DFT results

vdW-DF2 gives a neutral Li_i center in Ca3CuRhO6 in C2/c, No. 15 (cell size N_atoms = 44) (remark: doubtful: the run may have ended in a false, metastable or unconverged electronic or spin state) a net spin moment of the cell of 0.169 μB and a largest spin moment on one atom of 0.438 μB. EAM (force field) gives Ti4Pd4Au3 in I4/mmm (remark: doubtful: it relaxed to a cell whose proportions differ from the given one's by over 8%; without LO-TO splitting) a top optical phonon of 219 cm⁻¹. PET-OMat-S (machine-learned potential) predicts that Pb substituting for Al (site 4 of 6) in GaAl3As4 in R3m (1 in 18) has a substitution energy of 1.78 eV. r2SCAN+rVV10 gives a Ge_In center in tetragonal Rb2KInF6 (1 out of 4) a substitution energy of 2.55 eV.